Simulation summary

At the r2SCAN+U level, Mo3NaFr2F12 (R-3m) shows a μ_0M of 0.32 T.

At the r²SCAN level, Au6Cu5Sb (P2/m) shows an E_f of 0.02 eV atom⁻¹.

According to r2SCAN+U, Cr3Sr5F19 (P1) has a separation of the two highest valence bands in the VBM spin channel of 0.00 eV and an E_VBM − E_VBM(opposite spin) of 1.78 eV.

At the r2SCAN + SOC level, Fe4MnW (F-43m) shows a μ₀M_spin of 1.86 T.

According to r²SCAN, VFe4Al3 (P4/mmm) has a volume of 11.9 Å³/atom.

At the r2SCAN+rVV10 level, NpCuBaSe3 (P21/m) shows a μ_0M of 0.29 T.

According to r2SCAN+rVV10, C12H16NiO2S8 (P-1) has a B/G of 1.89, a longitudinal wave velocity of 3.40 km/s, a transverse elastic wave velocity v_t of 1.89 km/s, a mean sound velocity v_m of 2.11 km/s, a Debye temperature of 274 K and a minimum lattice thermal conductivity of 0.76 W m⁻¹ K⁻¹.

At the r²SCAN level, CuIr2Sc3 (P4/mmm) shows a Fermi-level density of states of 0.40 per eV per atom.

According to r2SCAN+U shifted to the HSE06 gap, CrMgAgF6 (P-31c) has an ordinary refractive index at 589 nm of 1.53 and a n (E ∥ c, λ = 589 nm) of 1.52.

According to r²SCAN, AlPd9Mn2 (P4/mmm) has a Mn 3d PDOS at E_F (states/eV/Mn atom) of 0.21, a Pd 4d PDOS at E_F (states/eV/Pd atom) of 0.81 and an Al 3p PDOS at E_F (states/eV/Al atom) of 0.18.

At the r2SCAN+rVV10 level, C20H16FeN6O10 (P-1) shows a volume of 9.3 Å³/atom.

At the r²SCAN level, Au2V2Ta (I4/mmm) shows a real permittivity ε′ at 633 nm of 6.6 and an imaginary part of the dielectric constant at a wavelength of 633 nm of 28.